DFT results

| formula | symmetry | system | theory | remark | result |
|---|---|---|---|---|---|
| Ba2SrCaO8 | Immm | - | r²SCAN | - | direction-averaged optical dielectric constant 3.271; isotropically averaged refractive index n(λ → ∞) 1.808 |
| CsKCdO2 | C2/m | - | r2SCAN+rVV10 | - | effective mass of electrons 0.33 m₀ |
| tetragonal CdSnN2 (cadmium tin nitride) | I-42d, tetragonal | - | PBEsol | without LO-TO splitting | highest Γ-point phonon frequency 650 cm^-1 |
| monoclinic NbAs2 (niobium arsenide) | C2/m, monoclinic | - | r²SCAN | - | shortest center-to-vertex distance in the As coordination polyhedron 2.444 Å; d_max from As to its first coordination shell 3.064 Å |
| TiSnPtSe6 | P3m1 | +3.6% biaxial strain in the (0001) plane | r2SCAN+D3(BJ) | without LO-TO splitting | highest Γ-point phonon frequency 254 cm^-1 |
| hexagonal RbInPH | P6_3mc, hexagonal | - | r²SCAN | - | effective mass of electrons 0.14 m₀ |
| Ba2Sr2ZnCd | Amm2 | - | PET-MAD-S 1.6 (machine-learned potential) | - | Voigt–Reuss–Hill shear modulus 9.96 GPa; aggregate Young's modulus Y (VRH) 24.74 GPa; frequency of the highest optical mode at Γ in the computed cell 109.3 cm^-1; energy of mixing ΔE_mix (reference states: Ba4ZnCd and Sr4ZnCd, both in space group Cmmm) 4.095 meV/atom; polycrystalline Poisson's ratio ν (Hill average) 0.242; polycrystalline longitudinal sound velocity 2.660 km/s |
| tetragonal Cu2MnI4 (copper manganese iodide) | I-42m, tetragonal | - | TASK | - | maximum local spin moment 4.499 Bohr magnetons |